First-principles data

- parallel bilayer of MoSi2N4 with its upper layer shifted 1/6 of the cell's long diagonal from AbBcBbA AbBcBbA stacking, under a vertical pressure of 4 GPa, sites lettered from the bottom, anions in capitals, AbBcBbA BcCaCcB is at 1/3: r²SCAN+rVV10 (remark: not checked against measurements) energy (enthalpy) relative to AbBcBbA BcCaCcB stacking 78.63 meV per unit cell, interlayer spacing between the facing atomic planes 2.947 Å, electrostatic potential step (vacuum above minus below) 59.8 mV